Ge(110), with one H on each top Ge atom, etch step (*Ge)(*GeH)2GeH → the surface without it + GeH2(g) (GeH2 leaving, with its neighbour's H), 1.36 nm² cell
functional: HSE06-D3(BJ)//r²SCAN+rVV10
remark: for the first to leave a perfect terrace; its k-points omit Γ, so the gap may be too wide
calculated electronic gap of the thin product slab (surface states included, no gas-phase products present): 0.95 eV
vacuum-aligned highest occupied level of the product slab, free of gaseous products: -5.20 eV
E$_{LUMO}$ of the reacted slab (E$_{vac}$ = 0, any gas product removed): -4.24 eV